Computed values

Q: What does MACE-MPA-0 (machine-learned potential) give for NaTmO2 [I41/amd] (-3% biaxial strain in the (001) plane)?
A: The volume is 13.1 Å³/atom.

Q: What does PBE give for Co2Zr9P4 [P4/mbm, No. 127]?
A: The lattice constant a is 12.07 Å and the lattice constant c is 3.662 Å.

Task: estimate the PET-OMAD-S (machine-learned potential) result for ZrMoN2 [P-6m2, No. 187].
Answer: formation energy -1.12 eV/atom

Q: What does PBE give for BaSrTi2O6 [P4/mmm] (-0.75% biaxial strain in the (100) plane)?
A: The electron effective mass is 0.55 m_e.

Q: What does HSE06 give for TiSiO4 [Cmmm, No. 65] (on the lattice of GeSiO4)?
A: The theoretical band gap is 2.78 eV.

Q: What does PBEsol give for NbSiC2 [P3m1] (at 8 GPa)?
A: The lattice constant a is 3.156 Å, the lattice constant c is 21.61 Å, the density is 5.167 g/cm³, the mean distance to the nearest neighbour is 1.937 Å and the mean distance from the Nb site to its 4 nearest neighbours is 2.036 Å.

Q: What does PBE give for Hf2TiN3 [C2/m]?
A: The density of states within about 0.4 eV of the Fermi level is 0.345 states/eV per atom.

Q: What does PBEsol give for Sr2GeMnO6 [P-3m1] (at 3 GPa) (remark: not the ground state)?
A: The volume is 12.0 Å³/atom.

Task: estimate the PBE result for a sheet of BAs.
Answer: electron affinity 4.16 eV

Task: estimate the PBE result for body-centered cubic K.
Answer: bulk modulus 4 GPa
In the lab, it shows a bulk modulus of 3.2 GPa (300 K).

Q: What does PBE give for a sheet of YOCl?
A: The mean in-plane Young's modulus of the sheet is 109.7 N/m.

Task: estimate the PBEsol result for ordered K2Te0.75Se0.25 [Pm-3m, No. 221].
Answer: theoretical smallest direct gap 2.003 eV

Q: What does CHGNet 0.3.0 (machine-learned potential) give for PdCoFe2 [P4/mmm, No. 123] (-1% biaxial strain in the (001) plane)?
A: The volume is 12.5 Å³/atom.

Task: estimate the WC result for AlInPSb [Pmm2, No. 25] (remark: doubtful: the gap is so narrow that the bands may be crossed or inverted).
Answer: theoretical band gap 0.12 eV

Q: What does GFN1-xTB (tight binding) give for WZrSe4 [Pc, No. 7] (remark: doubtful: it relaxed to a cell whose proportions differ from the given one's by over 8%; without LO-TO splitting)?
A: The highest zone-center phonon is 240 cm-1.

Task: estimate the r2SCANh result for PbPSe3 [P21/c, No. 14] (remark: doubtful: the k-points may have missed a band edge, or a crossing of bands).
Answer: theoretical band gap 2.46 eV
Measurements on it find a band gap of 1.88 eV.